Calculated properties

formula; space group; system; theory; remark; result
wurtzite AlN; P63mc; Ca on Al's site next to Zn on Al's site, charge +1, spin 3/2, about Cs symmetry, nucleus: Al with 4 N at 1.85 to 1.95 Å, 1.95 Å from the atom with the most spin, mean of 2 alike; HSE06; "a state with opposed spins is lower; the ground state is unsure"; "²⁷Al nuclear quadrupole coupling constant (NQCC) 10.8 MHz; asymmetry parameter η 0.25; net spin within the atom's Voronoi cell -0.002 electrons; PAW-sphere s spin population of the atom -0.002 electrons; integrated p spin density inside the atomic PAW sphere -0.005 electrons; atomic d spin population ρ_d (PAW sphere) 0.003 electrons"
α-Al2O3; -; Ga–Zr complex (GaAl–ZrAl), charge 0, spin 1/2, about C1 symmetry, nucleus: Al with 6 O at 1.80 to 2.00 Å, 3.25 Å from the atom with the most spin; PBEsol on HSE06 geometries; this charge is never the stable one; "²⁷Al nuclear quadrupole coupling constant (NQCC) -4.28 MHz; net spin within the atom's Voronoi cell 0.007 electrons"